Simulation summary

formula  symmetry  case  theory  result  experiment
orthorhombic WRuOs  No. 63  non-spin-polarized  r²SCAN  density 18.17 g/cm³; cohesive energy 7.47 eV/atom; states at Fermi level 0.718 per eV per atom  -
ThHTe  P4/nmm  -  r²SCAN  density 9.38 g/cm³; energy above competing phases 81 meV/atom; cohesive energy 4.51 eV/atom; states at Fermi level 0.54 per eV per atom  -
orthorhombic KSb  No. 62  -  r²SCAN  density 3.47 g/cm³; energy above competing phases 46 meV/atom; cohesive energy 2.23 eV/atom; states at Fermi level 0.13 per eV per atom  KSb (P21/c): density = 3.52 g/cm³ (X-ray)
hexagonal ordered W₀.₇₅Mo₀.₂₅Te₂  No. 194  -  r2SCAN+rVV10  density 8.98 g/cm³; energy above competing phases 22 meV/atom; cohesive energy 4.41 eV/atom  -
triclinic In₃Ga₄AlSe₁₂S₈  No. 1  -  r2SCAN+rVV10  density 4.41 g/cm³; energy above competing phases 67 meV/atom; cohesive energy 3.40 eV/atom  -
tetragonal Cd₂(BF₄)As  No. 122  -  r2SCAN+rVV10  density 3.95 g/cm³; energy above competing phases 33 meV/atom; cohesive energy 4.00 eV/atom  -
C54-titanium disilicide  -  -  r²SCAN  density 4.12 g/cm³; energy above competing phases 23 meV/atom; cohesive energy 5.20 eV/atom; states at Fermi level 0.35 per eV per atom  density = 4.12 g/cm³ (X-ray density)
tetragonal Li₇CN₂  No. 123  -  r²SCAN  density 0.87 g/cm³; energy above competing phases 149 meV/atom; cohesive energy 3.06 eV/atom; states at Fermi level 0.16 per eV per atom  -
orthorhombic Zn₂NiO₄  No. 74  -  r2SCAN+U  density 5.94 g/cm³; energy above competing phases 75 meV/atom; states at Fermi level 0.28 per eV per atom  -
orthorhombic K₂CuVS₄  No. 70  -  r²SCAN  density 2.67 g/cm³; cohesive energy 3.94 eV/atom  -
monoclinic Sn₂As₅  No. 12  -  r²SCAN  density 5.29 g/cm³; cohesive energy 2.98 eV/atom  -
orthorhombic Ta₄W₂ReB₂  No. 65  -  r²SCAN  density 16.97 g/cm³; cohesive energy 8.05 eV/atom; states at Fermi level 0.29 per eV per atom  -
hexagonal Re₆CN  No. 187  -  r²SCAN  density 19.32 g/cm³; cohesive energy 7.29 eV/atom; states at Fermi level 0.432 per eV per atom  -
CuGaCl4  P-42c  -  r2SCAN+D4  density 3.18 g/cm³; energy above competing phases -33 meV/atom  -
WAs2Te2  P3m1  -  r2SCAN+rVV10  density 7.54 g/cm³; energy above competing phases 28 meV/atom; cohesive energy 3.95 eV/atom  -
triclinic Ba₃Al₆Si₂O₁₆  No. 1  -  r²SCAN  density 3.64 g/cm³; energy above competing phases 37 meV/atom; cohesive energy 6.31 eV/atom  -